Q: What does DD-RSH-CAM give for a Mn atom occupying a Ga lattice site in alpha-GaN (remark: this method missed its lab check)?
A: The lowest stable charge is -1 e.